At the r2SCAN on HSE06 geometries level, interstitial Pt in zinc-blende GaAs [F-43m] (charge +1, spin 1/2, about C1 symmetry, nucleus: As with 4 Ga at 2.41 to 2.47 Å, 3.93 Å from the atom with the most spin) shows a quadrupole coupling eQVzz/h of ⁷⁵As of 26.6 MHz and a net spin on the atom (in its Voronoi cell) of 0.028 electrons.